{"formula": "Y,Sc-codoped m-Hf₀.₅Zr₀.₅O₂ (P21/c), 3.12% Y and 3.12% Sc per cation site, compensating V_O on 1.56% of O sites", "case": "fully relaxed, single Hf₁₅Zr₁₅YScO₆₃ SQS", "xc": "r2SCAN+rVV10", "remark": "not checked against measurements", "relative energy with respect to the ferroelectric Pca2_1 phase [meV per formula unit]": -33.9}
{"formula": "tetragonal (P42/nmc) ZrO₂:Sb with Sb at a cation-site fraction of 12.5% and compensating V_O at an O-site fraction of 3.12%", "case": "fully relaxed, single Zr₂₈Sb₄O₆₂ SQS", "xc": "r2SCAN+rVV10", "remark": "this method missed its lab check; the tetragonal cell is distorted, and is tetragonal only on average", "relative energy with respect to the ferroelectric Pca2_1 phase [meV per formula unit]": -26.9}
{"formula": "monoclinic (P21/c) ZrO2 with Y on 12.5% of the cation sites and compensating vacancies on 3.12% of the O sites, with the dopants filling adjacent cation planes in turn, normal to the polar phase's b axis", "case": "stress-free, Zr28Y4O62 cell", "xc": "HSE06 on r2SCAN+rVV10 geometries", "remark": "not checked against measurements; the polar phase is strongly distorted", "relative energy with respect to the ferroelectric Pca2_1 phase [meV per formula unit]": -26.1}
{"formula": "antipolar orthorhombic (Pbca) Hf0.5Zr0.5O2 with uncompensated vacancies on 3.12% of the O sites", "case": "stress-free, one quasi-random Hf16Zr16O62 cell", "xc": "r2SCAN+rVV10", "remark": "not checked against measurements", "relative energy with respect to the ferroelectric Pca2_1 phase [meV per formula unit]": -18.8}
{"formula": "m-ZrO₂ (space group P21/c) with substitutional Sc at 3.12% of cation sites and F at 1.56% of anion sites", "case": "fully relaxed, single Zr₃₁ScO₆₃F SQS", "xc": "r2SCAN+rVV10", "remark": "not checked against measurements", "relative energy with respect to the ferroelectric Pca2_1 phase [meV per formula unit]": -32.9}
{"formula": "antipolar orthorhombic (Pbca) HfO₂ co-doped with 3.12 cat.% Y and 3.12 cat.% Ta", "case": "fully relaxed, single Hf₃₀YTaO₆₄ SQS", "xc": "HSE06 on r2SCAN+rVV10 geometries", "remark": "not checked against measurements", "relative energy with respect to the ferroelectric Pca2_1 phase [meV per formula unit]": -13.4}
{"formula": "tetragonal (P42/nmc) Hf0.5Zr0.5O2 with uncompensated vacancies on 1.56% of the O sites", "case": "stress-free, one quasi-random Hf16Zr16O63 cell", "xc": "DFT-LDA", "remark": "the same calculation in r2SCAN+rVV10 missed its lab check", "relative energy with respect to the ferroelectric Pca2_1 phase [meV per formula unit]": 37.4}
{"formula": "monoclinic Hf₀.₅Zr₀.₅O₂, space group P21/c, with Gd on 3.12% and Ta on 3.12% of cation sites", "case": "fully relaxed, single Hf₁₅Zr₁₅GdTaO₆₄ SQS", "xc": "DFT-LDA", "remark": "not checked against measurements", "relative energy with respect to the ferroelectric Pca2_1 phase [meV per formula unit]": -40.1}
{"formula": "antipolar orthorhombic (Pbca) HfO₂ co-doped with 6.25 cat.% La and 3.12 cat.% Mo", "case": "fully relaxed, single Hf₂₉La₂MoO₆₄ SQS", "xc": "GGA-PBEsol", "remark": "not checked against measurements", "relative energy with respect to the ferroelectric Pca2_1 phase [meV per formula unit]": -15.4}
{"formula": "antipolar orthorhombic (Pbca) ZrO2 with Si on 6.25% of the cation sites, with the dopants filling adjacent cation planes in turn, normal to the polar phase's b axis", "case": "stress-free, Zr30Si2O64 cell", "xc": "r2SCAN+rVV10", "remark": "not checked against measurements", "relative energy with respect to the ferroelectric Pca2_1 phase [meV per formula unit]": 10.1}
{"formula": "antipolar orthorhombic (Pbca) HfO₂ co-doped with 3.12 cat.% In and 3.12 cat.% Ta", "case": "fully relaxed, single Hf₃₀InTaO₆₄ SQS", "xc": "r2SCAN+rVV10", "remark": "not checked against measurements", "relative energy with respect to the ferroelectric Pca2_1 phase [meV per formula unit]": -20.0}
{"formula": "tetragonal (P42/nmc) HfO2 with W on 12.5% of the cation sites and compensating vacancies on 6.25% of the cation sites", "case": "stress-free, one quasi-random Hf26W4O64 cell", "xc": "r²SCAN", "remark": "the same calculation in r2SCAN+rVV10 missed its lab check; the tetragonal cell is distorted, and is tetragonal only on average", "relative energy with respect to the ferroelectric Pca2_1 phase [meV per formula unit]": 20.7}
{"formula": "tetragonal (P42/nmc) Hf0.5Zr0.5O2 with Ga on 6.25% of the cation sites, Sc on 6.25% of the cation sites and compensating vacancies on 3.12% of the O sites", "case": "stress-free, one quasi-random Hf14Zr14Ga2Sc2O62 cell", "xc": "DFT-LDA", "remark": "the same calculation in r2SCAN+rVV10 missed its lab check; a more distorted form of the stress-free polar phase is lower", "relative energy with respect to the ferroelectric Pca2_1 phase [meV per formula unit]": -40.3}
{"formula": "centrosymmetric orthorhombic (Pbcn) HfO₂ with Cd dopants on 9.38% of the metal sites and dopant-compensating vacancies on 4.69% of the O sites", "case": "fully relaxed, single Hf₂₉Cd₃O₆₁ SQS", "xc": "r²SCAN", "remark": "not checked against measurements", "relative energy with respect to the ferroelectric Pca2_1 phase [meV per formula unit]": 116.2}
{"formula": "monoclinic (P21/c) Hf0.5Zr0.5O2 with Mn on 6.25% of the cation sites and compensating vacancies on 3.12% of the O sites", "case": "stress-free, one quasi-random Hf15Zr15Mn2O62 cell", "xc": "HSE06 on r2SCAN+rVV10 geometries", "remark": "not checked against measurements", "relative energy with respect to the ferroelectric Pca2_1 phase [meV per formula unit]": -64.6}
{"formula": "monoclinic (P21/c) Hf0.5Zr0.5O2 with Ti on 9.38% of the cation sites", "case": "stress-free, one quasi-random Zr15Hf14Ti3O64 cell", "xc": "r2SCAN+rVV10", "remark": "not checked against measurements", "relative energy with respect to the ferroelectric Pca2_1 phase [meV per formula unit]": -41.7}
{"formula": "tetragonal (P42/nmc) ZrO2 with Al on 12.5% of the cation sites, Ge on 6.25% of the cation sites and compensating vacancies on 3.12% of the O sites", "case": "stress-free, one quasi-random Zr26Al4Ge2O62 cell", "xc": "r2SCAN+rVV10", "remark": "this method missed its lab check; the polar phase is strongly distorted; the tetragonal cell is distorted, and is tetragonal only on average", "relative energy with respect to the ferroelectric Pca2_1 phase [meV per formula unit]": -112.5}
{"formula": "antipolar orthorhombic (Pbca) HfO₂ co-doped with 12.5 cat.% La and 6.25 cat.% W", "case": "fully relaxed, single Hf₂₆La₄W₂O₆₄ SQS", "xc": "r²SCAN", "remark": "not checked against measurements", "relative energy with respect to the ferroelectric Pca2_1 phase [meV per formula unit]": 4.4}
{"formula": "t-HfO₂ (space group P42/nmc) co-doped with 12.5% Al and 6.25% Ti on cation sites plus 3.12% compensating V_O per O site", "case": "fully relaxed, single Hf₂₆Al₄Ti₂O₆₂ SQS", "xc": "HSE06 on r2SCAN+rVV10 geometries", "remark": "the same calculation in r2SCAN+rVV10 missed its lab check; the polar phase is strongly distorted; the tetragonal cell is distorted, and is tetragonal only on average", "relative energy with respect to the ferroelectric Pca2_1 phase [meV per formula unit]": -50.0}
{"formula": "Ce:HfO₂ in the antipolar Pbca phase, 37.5 cation% Ce", "case": "fully relaxed, single Hf₂₀Ce₁₂O₆₄ SQS", "xc": "r²SCAN", "remark": "not checked against measurements; the polar phase is strongly distorted", "relative energy with respect to the ferroelectric Pca2_1 phase [meV per formula unit]": 3.3}
{"formula": "vacancy-compensated Sr-doped Hf₀.₅Zr₀.₅O₂ (monoclinic, P21/c) with 6.25% Sr on cation sites and 3.12% vacancies on O sites", "case": "fully relaxed, single Hf₁₅Zr₁₅Sr₂O₆₂ SQS", "xc": "r2SCAN+rVV10", "remark": "not checked against measurements", "relative energy with respect to the ferroelectric Pca2_1 phase [meV per formula unit]": -14.5}
{"formula": "vacancy-compensated Be-doped Hf₀.₅Zr₀.₅O₂ (monoclinic, P21/c) with 9.38% Be on cation sites and 4.69% vacancies on O sites", "case": "fully relaxed, single Zr₁₅Hf₁₄Be₃O₆₁ SQS", "xc": "r²SCAN", "remark": "not checked against measurements", "relative energy with respect to the ferroelectric Pca2_1 phase [meV per formula unit]": -63.9}
{"formula": "tetragonal (P42/nmc) Hf0.5Zr0.5O2 with Ta on 6.25% of the cation sites and N on 3.12% of the anion sites", "case": "stress-free, one quasi-random Hf15Zr15Ta2O62N2 cell", "xc": "HSE06 on r2SCAN+rVV10 geometries", "remark": "the same calculation in r2SCAN+rVV10 missed its lab check", "relative energy with respect to the ferroelectric Pca2_1 phase [meV per formula unit]": 50.5}
{"formula": "antipolar o-HfO₂ (Pbca) containing 6.25% Al and 3.12% Ti on a cation basis plus compensating V_O on 1.56% of the O sublattice", "case": "fully relaxed, single Hf₂₉Al₂TiO₆₃ SQS", "xc": "GGA-PBEsol", "remark": "not checked against measurements", "relative energy with respect to the ferroelectric Pca2_1 phase [meV per formula unit]": -7.0}
{"formula": "tetragonal (P42/nmc) Hf₀.₅Zr₀.₅O₂:Sm with Sm at a cation-site fraction of 18.8% and compensating V_O at an O-site fraction of 4.69%", "case": "fully relaxed, single Hf₁₃Zr₁₃Sm₆O₆₁ SQS", "xc": "r²SCAN", "remark": "the same calculation in r2SCAN+rVV10 missed its lab check; the polar phase is strongly distorted; a more distorted form of the stress-free polar phase is lower; the tetragonal cell is distorted, and is tetragonal only on average; nearer to cubic than to tetragonal", "relative energy with respect to the ferroelectric Pca2_1 phase [meV per formula unit]": -85.4}
{"formula": "antipolar orthorhombic (Pbca) Hf₀.₅Zr₀.₅O₂ co-doped with 12.5 cat.% Gd and 12.5 cat.% Ta", "case": "fully relaxed, single Hf₁₂Zr₁₂Gd₄Ta₄O₆₄ SQS", "xc": "GGA-PBEsol", "remark": "not checked against measurements", "relative energy with respect to the ferroelectric Pca2_1 phase [meV per formula unit]": -10.6}
{"formula": "antipolar Pbca phase of Hf₀.₅Zr₀.₅O₂", "case": "fully relaxed, single Hf₁₆Zr₁₆O₆₄ SQS", "xc": "r²SCAN", "remark": "not checked against measurements", "relative energy with respect to the ferroelectric Pca2_1 phase [meV per formula unit]": -13.0}
{"formula": "tetragonal (P42/nmc) HfO₂ doped with 9.38 at.% Ce (cation basis)", "case": "fully relaxed, single Hf₂₉Ce₃O₆₄ SQS", "xc": "DFT-LDA", "remark": "the same calculation in r2SCAN+rVV10 missed its lab check", "relative energy with respect to the ferroelectric Pca2_1 phase [meV per formula unit]": 38.1}
{"formula": "orthorhombic Pbca (antipolar) HfO₂ doped with Si at a 3.12% cation-site fraction and made O-deficient by uncompensated vacancies on 1.56% of O sites", "case": "fully relaxed, single Hf₃₁SiO₆₃ SQS", "xc": "HSE06 on r2SCAN+rVV10 geometries", "remark": "not checked against measurements", "relative energy with respect to the ferroelectric Pca2_1 phase [meV per formula unit]": -9.8}
{"formula": "Hf₀.₅Zr₀.₅O₂ in the orthorhombic Pbcn structure with 6.25% Ga and 6.25% Ta substitution on the cation sublattice", "case": "fully relaxed, single Hf₁₄Zr₁₄Ga₂Ta₂O₆₄ SQS", "xc": "HSE06 on r2SCAN+rVV10 geometries", "remark": "not checked against measurements", "relative energy with respect to the ferroelectric Pca2_1 phase [meV per formula unit]": -6.3}
{"formula": "tetragonal (P42/nmc) Hf₀.₅Zr₀.₅O₂:Ni with Ni at a cation-site fraction of 9.38% and compensating V_O at an O-site fraction of 4.69%", "case": "fully relaxed, single Zr₁₅Hf₁₄Ni₃O₆₁ SQS", "xc": "r²SCAN", "remark": "the same calculation in r2SCAN+rVV10 missed its lab check; the tetragonal cell is distorted, and is tetragonal only on average", "relative energy with respect to the ferroelectric Pca2_1 phase [meV per formula unit]": -11.7}
{"formula": "tetragonal (P42/nmc) HfO2 with Yb on 12.5% of the cation sites and compensating vacancies on 3.12% of the O sites", "case": "stress-free, one quasi-random Hf28Yb4O62 cell", "xc": "GGA-PBEsol", "remark": "the same calculation in r2SCAN+rVV10 missed its lab check; the tetragonal cell is distorted, and is tetragonal only on average", "relative energy with respect to the ferroelectric Pca2_1 phase [meV per formula unit]": -8.8}